DFT results

* dimerized Si(100)-(2×1) surface saturated with one H atom per dimer atom, reaction Ru(chd)(CO)3 → Ru(chd)(CO)2* + CO (Ru(chd)(CO)3 = tricarbonyl(1,3-cyclohexadiene)ruthenium), 1.18 nm² supercell, gas pressure 10 Pa: transition-state theory on optB88-vdW//r2SCAN+rVV10 (remark: not checked against measurements) log10 k in s⁻¹ for the product desorption step at 250 °C 12.5
* the reaction CH2C* → CH2* + C* on Si-terminated ZrSi2(021) (axes c < a < b): harmonic transition-state theory on rev-vdW-DF2 (remark: this method missed its lab check on barriers) log10 of the forward rate constant in s⁻¹ at 200 °C -1.6, log10 of the forward rate constant in s⁻¹ at 300 °C 0.9, log10 of the forward rate constant in s⁻¹ at 400 °C 2.7, log10 of the backward rate constant in site⁻¹ s⁻¹ at 300 °C and unit coverages -2.6
* reaction Ru(tmm)(CO)* → Ru(tmm)* + CO* on Ru/Si-terminated CsCl-type RuSi(110), tmm: trimethylenemethane: r2SCAN+rVV10//rev-vdW-DF2 (remark: the same calculation in rev-vdW-DF2 missed its lab check) energy barrier for the surface reaction from the adsorbed initial state 0.55 eV
* a-InGaZnO<sub>4</sub>, O atom (neighbours Ga at 1.97 Å (which has 4 O), Zn at 2.03 Å (5 O), In at 2.09 Å (5 O), In at 2.33 Å (4 O); 2.39 Å from the defect) at an O vacancy (charge 0; the missing O was bonded to 1 In, 2 Ga and 1 Zn; nearest metals In at 1.6 Å, Zn at 2.0 Å, Ga at 2.3 Å, Ga at 2.5 Å and Ga at 2.8 Å), 1 eV line broadening, absolute energy scale set by the measured peak of ZnO: r2SCAN with half a core hole (remark: such values missed their lab check; a learned potential made the glass) photon energy at which the O K-edge absorption cross section first reaches 0.25 Mb 531.52 eV, O K-edge XAS centroid (528–548 eV) 538.90 eV, location of the 1st of 3 maxima in the O K-edge absorption cross-section 534.2 eV, photon energy of O K-edge absorption peak 2 of 3 538.1 eV, O K-edge XANES peak position (peak 3 of 3) 542.6 eV
* Ga-substituted Al<sub>0.75</sub>Sc<sub>0.25</sub>N in the layered hexagonal phase, kept flat, with Ga at 8.33% cation-site occupancy, ε<sub>xx</sub> = ε<sub>yy</sub> = +1% referred to the wurtzite phase's (0001) plane, one SQS realization, Al<sub>32</sub>Sc<sub>12</sub>Ga<sub>4</sub>N<sub>48</sub>: HSE06 on r2SCAN+rVV10 geometries (remark: this method missed its lab check) calculated E<sub>gap</sub> (counting any defect levels) 2.92 eV
* uncoated TiN(100) substrate, ordered monolayer of the thiol C18H38S (R-SH → RS* + ½ H2, R = octadecyl), 3.74 × 10¹⁴ molecules/cm², 1 per cell: rev-vdW-DF2 (remark: this kind of calculation missed its lab check; such changes were mostly too negative) ΔΦ 1.33 eV
* octafluorocyclobutane adsorbed on Mo(110), with half a layer of O in threefold hollows (2×1), 0.89 intact molecules per nm²: rev-vdW-DF2 (remark: not checked against measurements) binding energy to the surface (negative if bound) -0.33 eV
* isolated slab with 3 metal-atom layers built from bulk ferroelectric Pca21 HfO<sub>2</sub> in the (001) orientation, polarization along the c axis, (1×2) surface cell, 1 O²⁻ added to the positive side and 1 removed from the negative side per 52 Å²: r2SCAN+rVV10 (remark: not checked against measurements; it may have no barrier to the lower form; only metastable) effective coordination number CN_eff for cation plane 1, starting from the surface with positive polarization charge 4.8, effective coordination number CN_eff for cation plane 2, starting from the surface with positive polarization charge 6.5, effective coordination number CN_eff for cation plane 3, starting from the surface with positive polarization charge 5.1
* Cu(111) (clean surface), reaction [C5HF6O2]* + HfCp(NMe2)3 → NMe2* + [C5HF6O2]Hf(C5H5)(NMe2)2* (HfCp(NMe2)3 = (cyclopentadienyl)tris(dimethylamido)hafnium) at a full inhibitor layer of hexafluoroacetylacetone (enol) (bound by Hhfac → C5HO2F6* + ½ H2; 2.7 per nm²), A = 1.48 nm² per cell: r2SCAN+rVV10 (remark: not checked against measurements; from a constrained structure, not a true saddle) saddle-point energy relative to the isolated reactants 1.63 eV, E<sub>a</sub> from the adsorbed state 2.31 eV
* gas-phase ligand exchange Ni(CH2CHCH2)Cp + AlCl3 → NiCpCl + Al(CH2CHCH2)Cl2: collision-limit rate theory on r2SCAN-D4//ωB97X-D3(BJ) (remark: not checked against measurements; no saddle was found, and the real rate may be far lower; needs a change of spin, so may be far slower) log₁₀ k<sub>∞</sub> at 100 °C (upper limit, triplet PES, k<sub>∞</sub> in cm³ molec⁻¹ s⁻¹) -21.6, log₁₀ k<sub>∞</sub> at 200 °C (upper limit, triplet PES, k<sub>∞</sub> in cm³ molec⁻¹ s⁻¹) -18.7, log₁₀ k<sub>∞</sub> at 300 °C (upper limit, triplet PES, k<sub>∞</sub> in cm³ molec⁻¹ s⁻¹) -16.8, log₁₀ k<sub>∞</sub> at 400 °C (upper limit, triplet PES, k<sub>∞</sub> in cm³ molec⁻¹ s⁻¹) -15.4
* the aqueous equilibrium [Cu(NH3)2(H2O)4]²⁺ + NH3 ⇌ [Cu(NH3)3(H2O)2]²⁺ + 2 H2O: r2SCAN-D4/SMD//B3LYP-D4 with 12 explicit outer waters (remark: the same calculation in ωB97M-V/SMD missed its lab check; the method's mean absolute error on like measurements is 1.9 log units) binding constant expressed as log10 K at 25 °C 5.3
* Ti5Si3 (space group P63/mcm), C on Si's site: r2SCAN + defect scattering theory (remark: not checked against measurements; only the initial slope, as a whole at.% may add far less) orientationally averaged specific residual resistivity (dilute limit) 18.7 μΩ cm per at.%, Δρ<sub>0</sub>,a/c in the dilute limit 22.1 μΩ cm per at.%, c-axis residual resistivity per atomic percent in the dilute limit 11.8 μΩ cm per at.%
* CH<sub>2</sub>OH on the (111) surface of rhodium precovered with 6.0 chlorine atoms per nm², in-plane cell area 1.01 nm²: r2SCAN+rVV10//rev-vdW-DF2 (remark: the same calculation in rev-vdW-DF2 missed its lab check on clean surfaces; the slab's lower magnetic state isn't used) E<sub>f</sub> [CH<sub>4</sub>(g)/H<sub>2</sub>O(g)/H<sub>2</sub>(g) reference] 0.92 eV, adsorption energy difference from the bare surface (positive if weaker) 0.05 eV
* the gas-phase dissociation HfCl3(NSi2H6) → HfCl3 + NSi2H6: ωB97M-V//ωB97X-D3(BJ) (remark: not checked against measurements) bond cleavage energy at 0 K 5.01 eV
* gaseous GaCl(NMe2)2⁻, doublet, anion of: chlorobis(dimethylamido)gallium: ωB97X-D3(BJ) Ga–Cl distance 2.315 Å, Ga(center)–N(ligand) distance 1.912 Å, narrowest Cl–Ga–N angle 104 °, widest angle at gallium between Ga–Cl and Ga–N bonds 109 °, N–Ga–N valence angle 105 °
* an isolated pair of neutral Zn and Te atoms, lowest electronic state found, positive if the Te end is positive: scalar-relativistic r2SCAN dipole moment at R = 0.3 Å -0.82 D, dipole moment at R = 0.35 Å -0.45 D, dipole moment at R = 0.4 Å -1.60 D, dipole moment at R = 0.45 Å 0.42 D, dipole moment at R = 0.5 Å -1.02 D, dipole moment at R = 0.6 Å -1.80 D
* W-doped SnO<sub>2</sub> (P42/mnm, 3.12% of Sn sites substituted, 8.6×10²⁰ cm⁻³), neutral dopants on a regular lattice, r2SCAN cell of the dopant-free crystal, SOC off: r2SCAN meta-GGA (remark: not checked against measurements) Fermi level relative to the conduction band minimum in the rigid-band model of the undoped host with the same number of electrons 1.115 eV, N(E<sub>F</sub>) of the undoped host with rigid bands filled to the same electron concentration 1.5e+21 per eV per cm³
* transition state of the gas-phase silylation MoO2(acac)2 + SiH4 → MoO2(SiH3)(acac) + Hacac, singlet path; Hacac: acetylacetone (enol), acac: acetylacetonate: ωB97X-V imaginary frequency ν‡ (absolute value) 1351 1/cm, additional inter-reactant Mo–H bond distance 2.07 Å, Mayer bond order (MBO) of the additional Mo–H bond linking the reactants 0.25, Hirshfeld charge of the first reactant fragment -0.04 e
* methylated a-SiO<sub>2</sub> (SiOCH model) with 2.8 Si-CH<sub>3</sub> and 1.4 OH per nm², reaction OH* + AcOH → OAc* + H2O (AcOH = acetic acid), 1.45 nm² supercell, gas pressure 10 Pa: transition-state theory on optB88-vdW//r2SCAN+rVV10 (remark: not checked against measurements; a lower, reacted state exists; one patch of a glass that a learned potential made; the slab may have a lower form) −k<sub>B</sub> d ln k<sub>des</sub>/d(1/T) of the gaseous product at 250 °C 0.28 eV, log10 k in s⁻¹ for the product desorption step at 250 °C 12.4
* gas-phase dissociative electron attachment e⁻ + TeMe(CF3) → Te(CF3)⁻ + CH3: B2GP-PLYP-D3(BJ)//ωB97X-D3(BJ) (remark: not checked against measurements) thermochemical reaction threshold ΔE(0 K) -0.29 eV
* the reaction WI3* → WI2* + I* on W(110): harmonic transition-state theory on r2SCAN+rVV10//rev-vdW-DF2 (remark: the same calculation in rev-vdW-DF2 missed its lab check on barriers; a bond is so stretched that an adsorbate may be little more than its pieces) log10 of the forward rate constant in s⁻¹ at 200 °C 9.0, log10 of the forward rate constant in s⁻¹ at 300 °C 9.6, log10 of the forward rate constant in s⁻¹ at 400 °C 10.0, log10 of the backward rate constant in site⁻¹ s⁻¹ at 300 °C and unit coverages 5.4
* F/Al(110) with 6.7 F atoms nm⁻² adsorbed on the originally clean surface, surface area of 0.90 nm² per cell: RPBE//r2SCAN+rVV10 (remark: a rebuilt layer, which a real surface needn't reach; r2SCAN+rVV10 missed its lab check on level shifts) electronic work function 4.95 eV, work function shift with respect to the unmodified surface 0.92 eV
* 2H-AlN, V<sub>Al</sub>-Be<sub>Al</sub> associate, net magnetization 0 μB (q = 0), 1 μB (q = -1): r2SCAN meta-GGA (remark: the spin is unsure; may be a broken-symmetry spin state) mass-weighted atomic displacement between the relaxed 0 and -1 charge states 0.93 amu^½ Å, ΔR<sub>max</sub> between charge states 0 and -1 0.10 Å
* hydroxylated m-ZrO<sub>2</sub>(-111), bridging OH coverage 4.5 nm⁻², reaction Ru(tmm)(CO)3 → Ru(tmm)(CO)2* + CO (Ru(tmm)(CO)3 = tricarbonyl(trimethylenemethane)ruthenium) at a full inhibitor layer of trimethoxy(propyl)silane (bound by Si(nPr)(OMe)3 + H* → SiC5H13O2* + CH4O; 2.3 per nm²), less one molecule per cell,, A = 1.33 nm² per cell: r2SCAN+rVV10 atoms-in-molecules (AIM) charge of the reacting O atom at the transition state -1.24 e, atoms-in-molecules (AIM) charge of the reacting Ru atom at the transition state 0.86 e, atoms-in-molecules (AIM) charge of the reacting C atom at the transition state 1.18 e